At the vdW-DF level, the Ni2SnSb(11-20) surface (P-6m2) (5.9 Å thick layer) shows an electronic density of states near the Fermi level (within about 0.2 eV) of 0.547 states/eV per atom.

According to BEEF-vdW, In4GeS3 (I4/mmm) has an electronic density of states near the Fermi level (within about 0.2 eV) of 0.261 states/eV per atom.

At the r2SCAN level, the La2RhPtP2(11-20) surface (P-6m2) (6.2 Å thick layer) shows an electronic density of states near the Fermi level (within about 0.2 eV) of 0.695 states/eV per atom.

According to HSE06, the TlInSe(100) surface (C2/m) (21.6 Å thick layer) has an electronic density of states near the Fermi level (within about 0.2 eV) of 0.076 states/eV per atom.

At the r2SCAN level, the TiPdNiSn(110) surface (F-43m) (6.6 Å thick layer) shows an electronic density of states near the Fermi level (within about 0.2 eV) of 0.884 states/eV per atom.

According to PBEsol, SrCa5Mg4 (P4/mmm) has an electronic density of states near the Fermi level (within about 0.2 eV) of 1.025 states/eV per atom.

According to PBEsol, MnFe2Ni3 (C2/m) (remark: doubtful) has an electronic density of states near the Fermi level (within about 0.2 eV) of 1.292 states/eV per atom, a near-E_F spin polarization of -31.94 %, a shear modulus (VRH average) of 95.54 GPa, a VRH Young's modulus of 251.0 GPa, a largest atomic spin magnetic moment of 2.273 μ_B and a Poisson's ratio (Voigt–Reuss–Hill average) of 0.313.

According to PBEsol, the CaCdPb(10-10) surface (P-62m) (13.3 Å thick layer) has an electronic density of states near the Fermi level (within about 0.2 eV) of 0.380 states/eV per atom.

According to r2SCAN+SOC, the LaPtPdIn(11-20) surface (R3m) (9.2 Å thick layer) has an electronic density of states near the Fermi level (within about 0.2 eV) of 0.582 states/eV per atom.

At the HSE06 level, the TaCu2Al(110) surface (P4mm) (4.0 Å thick layer) shows an electronic density of states near the Fermi level (within about 0.2 eV) of 0.516 states/eV per atom.

At the HSE06 level, the MgLa2Y(100) surface (C2/m) (13.1 Å thick layer) shows an electronic density of states near the Fermi level (within about 0.2 eV) of 0.969 states/eV per atom.

At the PBEsol level, a (100) slab of ZrCoBC (~10 Å thick, indexed on the ordered crystal's axes, outermost Co replaced by Fe) shows an electronic density of states near the Fermi level (within about 0.2 eV) of 0.553 states/eV per atom, a near-E_F spin polarization of -36.41 % and a largest atomic spin magnetic moment of 1.952 μ_B.

According to r2SCAN, the TaRh(001) surface (P4/nmm) (17.9 Å thick layer) has an electronic density of states near the Fermi level (within about 0.2 eV) of 0.894 states/eV per atom.

At the rev-vdW-DF2 level, the Ca3PdIn3Sn2(10-10) surface (P-62m) (19.6 Å thick layer) (remark: doubtful) shows an electronic density of states near the Fermi level (within about 0.2 eV) of 0.467 states/eV per atom.

According to HISS, the CaLa2Ni2(100) surface (Cmmm) (8.3 Å thick layer) has an electronic density of states near the Fermi level (within about 0.2 eV) of 0.702 states/eV per atom.

According to LDA, the (100) surface of Ni5Zn2As (I4/mmm) (5.4 Å film) has an electronic density of states near the Fermi level (within about 0.2 eV) of 0.957 states/eV per atom.

According to HSE06, the Sc3Zn2In(101) surface (P4/mmm) (9.5 Å thick layer) has an electronic density of states near the Fermi level (within about 0.2 eV) of 0.607 states/eV per atom.

According to HSE06, the ZrNi4P2(001) surface (P42/mnm) (8.9 Å thick layer) has an electronic density of states near the Fermi level (within about 0.2 eV) of 0.477 states/eV per atom.

At the PBEsol level, the Pd4P(001) surface (I41/a) (11.1 Å thick layer) shows an electronic density of states near the Fermi level (within about 0.2 eV) of 0.472 states/eV per atom.

According to r2SCAN+rVV10, the IrSi(100) surface (P21/c) (4.2 Å thick layer) has an electronic density of states near the Fermi level (within about 0.2 eV) of 0.231 states/eV per atom.

At the PBEsol level, the Zr2Sb(100) surface (I4/mmm) (10.2 Å thick layer) shows an electronic density of states near the Fermi level (within about 0.2 eV) of 1.057 states/eV per atom.

At the r2SCAN level, the (110) surface of RuPt (P4/nmm) (7.6 Å film) shows an electronic density of states near the Fermi level (within about 0.2 eV) of 1.131 states/eV per atom.

According to HSE06, the (010) surface of Hf3TaNb2C6 (C2/m) (4.8 Å film) has an electronic density of states near the Fermi level (within about 0.2 eV) of 0.310 states/eV per atom.

According to r2SCAN, the PdCo2Ge2(100) surface (P4/mbm) (13.6 Å thick layer) (remark: doubtful) has an electronic density of states near the Fermi level (within about 0.2 eV) of 0.557 states/eV per atom, a near-E_F spin polarization of -7.00 % and a largest atomic spin magnetic moment of 1.743 μ_B.

At the HSEsol level, the Ti5WGe2Si2(100) surface (Cmmm) (3.5 Å thick layer) shows an electronic density of states near the Fermi level (within about 0.2 eV) of 0.714 states/eV per atom.

According to PBEsol, Ti2CoCu (P4mm) has an electronic density of states near the Fermi level (within about 0.2 eV) of 1.052 states/eV per atom, a mean magnitude of the group velocity on the Fermi surface of 2.056 10⁵ m/s, a near-E_F spin polarization of -23.57 %, a shear modulus (VRH average) of 56.51 GPa, a VRH Young's modulus of 150.8 GPa and an elastic constant C11 of 192.4 GPa.

According to r2SCAN+SOC, the NbV4W5(110) surface (P4/mmm) (4.4 Å thick layer) has an electronic density of states near the Fermi level (within about 0.2 eV) of 1.323 states/eV per atom.

At the PBEsol level, the WFe3(111) surface (Pm-3m) (6.2 Å thick layer) shows an electronic density of states near the Fermi level (within about 0.2 eV) of 1.285 states/eV per atom, a near-E_F spin polarization of -4.29 % and a largest atomic spin magnetic moment of 1.540 μ_B.

According to r2SCAN, the (110) surface of WRu2Al (P4/mmm) (8.4 Å film) has an electronic density of states near the Fermi level (within about 0.2 eV) of 0.767 states/eV per atom.

According to rev-vdW-DF2, a (110) slab of PtAg (thickness ≈ 8 Å, indexed as {100} in the underlying cubic cell, Au substituted for the outermost Ag) has an electronic density of states near the Fermi level (within about 0.2 eV) of 0.772 states/eV per atom.

At the HSE12s level, AuAg4 (R-3m) shows an electronic density of states near the Fermi level (within about 0.2 eV) of 0.226 states/eV per atom.

At the MS0 level, the (110) surface of Mg5Hf3 (P4/mmm) (8.8 Å film) shows an electronic density of states near the Fermi level (within about 0.2 eV) of 0.802 states/eV per atom.